When CoFe2As (P4/mmm, no. 123) is calculated with DFT-r2SCAN, the E_f is 0.0 eV/atom.

When ZrVSi (P4/nmm) is calculated with DFT-PBE, the E_f is -0.8 eV/atom.